Calculated properties

Crystal  Space group  Case  Theory  Remark  Result
orthorhombic Hf0.5Zr0.5O2(100) on amorphous SiO2  -  O atom (bonded to 2 Zr at 2.02 to 2.23 Å and 1 Hf at 2.11 Å; 3.0 Å from the defect's centre; 1.8 Å into the orthorhombic Hf0.5Zr0.5O2 from the interface) at an O vacancy (charge 0; 0.3 Å into the orthorhombic Hf0.5Zr0.5O2 from the interface) in a stack  HSE06 ΔSCF  atoms' shifts narrowly missed their lab check; one small model of the interface; the alloy is an ordered stand-in  core-level O 1s binding-energy shift (relative to the same atom without the defect) -0.03 eV
polar orthorhombic (Pca21) ZrO2 with Mg on 3.12% of the cation sites and compensating vacancies on 1.56% of the O sites  -  (001) film at +3% biaxial strain, one quasi-random Zr31MgO63 cell, single domain, axis 1 the long one and 3 along the polarization as counted from fluorite  GGA-PBEsol  not checked against measurements  elastic constant C11 162 GPa; elastic constant C22 315 GPa; elastic constant C33 314 GPa; elastic constant C23 96 GPa; elastic constant C13 50 GPa; elastic constant C12 30 GPa
gaseous C6F12O  -  name: perfluoro(2-methyl-3-pentanone)  B2GP-PLYP-D3(BJ)//ωB97X-D3(BJ)  -  vertical ionization energy 11.84 eV; adiabatic ionization energy 11.20 eV; adiabatic electron affinity 1.65 eV
AlN  -  $\mathrm{Si_{N}}$ defect, charge +2, spin 3/2, about C3v symmetry, nucleus: N with 4 Al at 1.84 to 1.90 Å, 3.39 Å from the atom with the most spin, mean of 3 alike  HSE  -  net p spin on the atom (in its PAW sphere) 0.029 electrons
amorphous gallium zinc oxide with an atomic Ga:Zn ratio of 5:1  -  Zn atom (bonded to 4 O; 3.46 Å from the defect) at an O vacancy holding one H (charge +1; as H on metal; the missing O was bonded to 2 Ga and 1 Zn; nearest metals Ga at 1.9 Å, Ga at 2.0 Å, Ga at 3.2 Å, Ga at 3.3 Å and Zn at 3.5 Å)  r²SCAN  not checked against measurements; a learned potential made the glass; without the cell's charged background, about 0.2 eV higher per unit of positive charge; with the core hole its sign may differ  initial-state Zn 1s binding-energy shift (relative to its element's mean in the defect-free film) 0.42 eV; initial-state Zn 1s binding-energy shift (relative to the same atom without the defect) -0.14 eV
gas-phase reaction InH2(OEt) → InH2(OH) + C2H4  -  -  transition-state theory on ωB97M-V//PBE0-D3(BJ)  not checked against measurements  log10 of the high-pressure rate constant in s⁻¹ (200 °C) -14.7; log10 of the high-pressure rate constant in s⁻¹ (300 °C) -9.8; log10 of the high-pressure rate constant in s⁻¹ (400 °C) -6.3
Al7BN8  Cm  Ta on Al's site, an ordered alloy, on the 4b site with 4 N neighbours at a mean 1.90 Å  r²SCAN  -  Bader charge of the Ta atom (defect charge +2) 2.52 e; Bader charge of the Ta atom (defect charge +1) 2.17 e; Bader charge of the Ta atom (defect charge 0) 1.68 e; Bader charge of the Ta atom (defect charge -1) 1.22 e; Bader charge of the Ta atom (defect charge -3) 0.92 e
a 6-atom Ir cluster on α-cristobalite SiO2(101) with 4.9 Cl per nm²  -  lowest form found, unreacted with the surface  r2SCAN+rVV10  this method missed its lab check; rests on an intact structure that is metastable against reacting with the surface  binding energy per atom against isolated adatoms (positive if bound) 2.58 eV; energy per atom relative to the bulk metal 3.39 eV; binding energy per atom against free atoms (positive if bound) 4.18 eV; energy to split into adsorbed clusters of 4 and 2 atoms 4.74 eV; energy to split into adsorbed clusters of 3 and 3 atoms 5.33 eV